DFT results

Q: What does HSE06 on r2SCAN geometries give for a Ga atom (bonded to 4 O; 3.58 Å from the defect) at an O vacancy holding two H (charge +2; as one H on metal and a hydroxyl; the missing O was bonded to 2 In and 1 Ga; nearest metals Ga at 1.8 Å, In at 2.3 Å, In at 2.4 Å, Ga at 3.2 Å and In at 3.4 Å) in low-density amorphous InGaZnO<sub>4</sub> (5.24 g/cm³) (remark: such values missed their lab check; a learned potential made the glass)?
A: The ⁷¹Ga C_Q is 24.4 MHz.